DD-r2SCAN gives the nitrogen–indium complex (N_{i}–In_{Ga}) in wurtzite gallium nitride (net spin 1 μB at charge +2 and 2 μB at charge +1) (remark: the pair isn't bound at some charges) an E(+2/+1) - E_VBM of 0.53 eV and an E_CBM - E(+2/+1) of 3.16 eV.

r2SCAN with HSE06 band edges predicts that iron at an interstitial site (Fe_{i}) in magnesium aluminate spinel [Fd-3m, No. 227] (remark: a lower state may be missing; less sure for a partly filled d or f shell; an unsure finite-size correction; the host's gap may be too narrow) has an E(+3/+2) - E_VBM of 2.18 eV and an E_CBM - E(+3/+2) of 5.00 eV.